Computed values

At the DFT-r2SCAN level, the Ca-Cu-Sn compound Ca5Cu2Sn in I4/mcm shows a field gradient Vzz (Cu) of 0.98 ×10²¹ V/m², a field gradient's asymmetry (Cu) of 0.91, a quadrupole coupling size (Cu) of 5.22 MHz, a highest NQR line (Cu) of 2.95 MHz, a field gradient Vzz (Sn) of 2.99 ×10²¹ V/m² and a field gradient's asymmetry (Sn) of 0.00. According to DFT-HSE06, Cl2Fe2MgMo2O8 in C2/m has a theoretical least direct gap of 2.78 eV. At the r²SCAN + SOC level, Ti3NbMn2 in P4/mmm shows a magnetic anisotropy constant of -0.11 MJ/m³, a magnetic anisotropy energy of -0.030 meV per magnetic atom and a spin magnetisation of 0.11 T. At the DFT-r2SCAN level, the Ni-Cu-Ga compound Ni3Cu2Ga2 in C2/m shows a field gradient Vzz (Cu) of -2.65 ×10²¹ V/m², a field gradient's asymmetry (Cu) of 0.51, a quadrupole coupling size (Cu) of 14.1 MHz, a highest NQR line (Cu) of 7.34 MHz, a field gradient Vzz (Ga) of 4.22 ×10²¹ V/m² and a field gradient's asymmetry (Ga) of 0.04. According to DFT-r2SCAN, elemental lithium in Im-3m has a formation energy of 0.00 eV/atom. At the DFT-r2SCAN level, ScSi3 (scandium silicide) in Cmcm shows a mean Bader charge (Sc) of 1.48 e and a mean Bader charge (Si) of -0.49 e. According to r²SCAN+U, Mg3FeO4 in Fmmm has a hole mass (along c) of 4.2 m_e, a hole mass (along b) of 7.0 m_e and a hole mass (along a) of 16 m_e. According to DFT-r2SCAN, the Hf-Zr-Fe-Cu compound HfZrFeCu in F-43m has a site moments (Hf) of -0.31 μB, a site moments (Zr) of -0.36 μB, a site moments (Fe) of 1.66 μB and a site moments (Cu) of -0.07 μB. According to DFT-r2SCAN, La2YSnO (lanthanum yttrium tin oxide) in P4/mmm has an electrons per atom (filled shells, Sn 5s) of 1.3, a band centre from the Fermi level (filled shells, Sn 5s) of -7.41 eV, an electrons per atom (filled shells, Sn 5p) of 2.9, a band centre from the Fermi level (filled shells, Sn 5p) of -2.23 eV, an electrons per atom (filled shells, O 2p) of 4.7 and a band centre from the Fermi level (filled shells, O 2p) of -5.74 eV. At the r²SCAN+rVV10 level, the 119Sn Mössbauer spectrum of Cs2U2SnTe6 (cesium uranium tin telluride) in C2/m shows an isomer shift against CaSnO3 or SnO2 (Sn) of 3.69 mm/s, a quadrupole splitting (Sn) of 0.25 mm/s, a field gradient Vzz (Sn) of -3.07 ×10²¹ V/m² and a field gradient's asymmetry (Sn) of 0.10. At the DFT-r2SCAN level, the Ca-Ni-Sn compound CaNi5Sn3 in Cmcm shows a mean Bader basin volume (Ca) of 14.4 Å³, a mean Bader basin volume (Ni) of 14.4 Å³ and a mean Bader basin volume (Sn) of 22.6 Å³. According to DFT-r2SCAN, the Er-Mn compound ErMn12 in I-4m2 has a bulk modulus of 68 GPa. At the DFT-r2SCAN level, the Sc-Hf compound ScHf in R-3m shows an electrons outside the atoms per formula unit of 0.18. According to DFT-r2SCAN, the Ca-Ga-Sn compound Ca2GaSn in P2_1/m has a resistivity times mean free path along worst axis of 81.8 ×10⁻¹⁶ Ω m². According to r²SCAN+rVV10, Y3BSe6 in Cmc21 has an energy above hull of 71 meV/atom, a cohesive energy of 5.19 eV/atom and a density of 5.12 g/cm³. According to DFT-r2SCAN, ilmenite-type LiAsO3 in R-3 has an electron mass (in the ab plane) of 0.49 m_e and an electron mass (along c) of 0.80 m_e. At the DFT-r2SCAN level, Ba2Pd4AuIn3 in P-4m2 shows a states at Fermi level with spin-orbit coupling of 0.48 per eV per atom. At the r²SCAN shifted to the HSE06 gap level, SrIrF6 (strontium iridium fluoride) in R-3 shows a refractive index at 589 nm (across c) of 1.64 and a refractive index at 589 nm (along c) of 1.76. According to r²SCAN+rVV10, AlSiAsS in P3m1 has a bulk modulus of 35 GPa. According to r²SCAN+rVV10, C15H9F5N2O2 in P-1 has an energy above hull of 313 meV/atom, a cohesive energy of 5.18 eV/atom and a density of 1.79 g/cm³. According to DFT-r2SCAN, Zr3FeAu in Fmmm has a plasma frequency of 2.07 eV, a rms Fermi velocity of 1.85 ×10⁵ m/s, a resistivity times mean free path of 23.9 ×10⁻¹⁶ Ω m², a lowest plasma frequency of 1.67 eV, a highest plasma frequency of 2.40 eV and a resistivity times mean free path along best axis of 19.2 ×10⁻¹⁶ Ω m². According to r²SCAN+U+rVV10, RbTl2CuBr5 in I4cm has a band centre from the Fermi level (filled shells, Cu 3d) of -2.94 eV, an electrons per atom (filled shells, Br 4p) of 5.5 and a band centre from the Fermi level (filled shells, Br 4p) of -1.85 eV. At the DFT-r2SCAN level, the Pt-Au-Zn compound Pt4AuZn in P4/mmm shows a shear modulus of 59.1 GPa, a Young's modulus of 163 GPa, a Poisson ratio of 0.38, a density of 18.9 g/cm³, a hydrostatic bulk modulus of 223 GPa and a universal anisotropy index of 0.71. According to r²SCAN+U, MgMn2O8P2 in Amm2 has a hole mass (along b) of 3.5 m_e, a hole mass (along c) of 8.8 m_e and a hole mass (along a) of 14 m_e.